Calculated properties

According to r2SCAN, V4Ni5 (I4/mmm) has an unscreened Drude plasma frequency ħω_p of 2.52 eV, an energy of the lowest plasmon mode of 13.15 eV, a solar absorptance of an opaque sample of 36 %, a daylight transmission at 10 nm thickness of 11 % and an average interband ε₂ between 800 and 2500 nm of 53.
At the r2SCAN level, MgSi (Pnma) shows an unscreened Drude plasma frequency ħω_p of 3.21 eV, a lowest of the three principal unscreened plasma energies of 2.50 eV, an energy of the lowest plasmon mode of 15.17 eV, a solar absorptance of an opaque sample of 47 %, a daylight transmission at 10 nm thickness of 16 % and a width of the photon-energy range with hyperbolic dispersion of 0.08 eV.
According to r2SCAN, BaRuAuP (P4/nmm) has an unscreened Drude plasma frequency ħω_p of 3.47 eV, a lowest of the three principal unscreened plasma energies of 1.81 eV, an energy of the lowest plasmon mode of 12.05 eV, a solar absorptance of an opaque sample of 52 %, a daylight transmission at 10 nm thickness of 39 % and a width of the photon-energy range with hyperbolic dispersion of 0.00 eV.
According to r2SCAN, Nb4Ir5Zn (P4/mmm) has an unscreened Drude plasma frequency ħω_p of 6.72 eV, a lowest of the three principal unscreened plasma energies of 5.49 eV, an energy of the lowest plasmon mode of 13.33 eV, a solar absorptance of an opaque sample of 37 %, a daylight transmission at 10 nm thickness of 14 % and a width of the photon-energy range with hyperbolic dispersion of 0.00 eV.
At the r2SCAN level, Ca2NiIr3Si4 (P-4m2) shows an unscreened Drude plasma frequency ħω_p of 4.04 eV, a lowest of the three principal unscreened plasma energies of 2.34 eV, an energy of the lowest plasmon mode of 18.60 eV, a localized surface plasmon resonance quality factor −ε1/ε2 at 633 nm of 0.86, a solar absorptance of an opaque sample of 35 % and a daylight transmission at 10 nm thickness of 37 %.
According to r2SCAN, ScNb5 (Cmmm) has an unscreened Drude plasma frequency ħω_p of 5.28 eV, a lowest of the three principal unscreened plasma energies of 4.68 eV, an energy of the lowest plasmon mode of 10.20 eV, a localized surface plasmon resonance quality factor −ε1/ε2 at 633 nm of 0.62, a solar absorptance of an opaque sample of 31 % and a daylight transmission at 10 nm thickness of 28 %.
According to r2SCAN, Fe3Co (P4/nmm) has an unscreened Drude plasma frequency ħω_p of 6.28 eV, a lowest of the three principal unscreened plasma energies of 6.12 eV, an energy of the lowest plasmon mode of 7.02 eV, a localized surface plasmon resonance quality factor −ε1/ε2 at 633 nm of 0.13, a solar absorptance of an opaque sample of 37 % and a daylight transmission at 10 nm thickness of 25 %.
According to r2SCAN, LaAg2In2 (I4/mmm) has an unscreened Drude plasma frequency ħω_p of 5.30 eV, a lowest of the three principal unscreened plasma energies of 4.20 eV, an energy of the lowest plasmon mode of 10.65 eV, a localized surface plasmon resonance quality factor −ε1/ε2 at 633 nm of 0.42, a solar absorptance of an opaque sample of 38 % and a daylight transmission at 10 nm thickness of 34 %.
According to r2SCAN+rVV10, Sr2LaSe3 (C2/m) has an unscreened Drude plasma frequency ħω_p of 3.41 eV, a lowest of the three principal unscreened plasma energies of 3.34 eV, an energy of the lowest plasmon mode of 1.41 eV, an interband transition threshold of 1.35 eV, an optical transparency window width ΔE above the plasmon of 0.00 eV and a solar absorptance of an opaque sample of 69 %.
At the r2SCAN level, Zr2MnRu (P4/mmm) shows an unscreened Drude plasma frequency ħω_p of 3.52 eV, a lowest of the three principal unscreened plasma energies of 3.35 eV, an energy of the lowest plasmon mode of 11.09 eV, a localized surface plasmon resonance quality factor −ε1/ε2 at 633 nm of 0.16, a solar absorptance of an opaque sample of 39 % and a daylight transmission at 10 nm thickness of 22 %.
At the r2SCAN level, Ta2Nb3Al (Cmmm) shows an unscreened Drude plasma frequency ħω_p of 4.50 eV, a lowest of the three principal unscreened plasma energies of 3.76 eV, an energy of the lowest plasmon mode of 20.73 eV, a localized surface plasmon resonance quality factor −ε1/ε2 at 633 nm of 0.26, a solar absorptance of an opaque sample of 36 % and a daylight transmission at 10 nm thickness of 20 %.
At the r2SCAN level, CaGaGe3 (P2_1/m) shows an unscreened Drude plasma frequency ħω_p of 3.18 eV, a lowest of the three principal unscreened plasma energies of 2.21 eV, an energy of the lowest plasmon mode of 14.95 eV, a solar absorptance of an opaque sample of 53 %, a daylight transmission at 10 nm thickness of 22 % and a width of the photon-energy range with hyperbolic dispersion of 0.28 eV.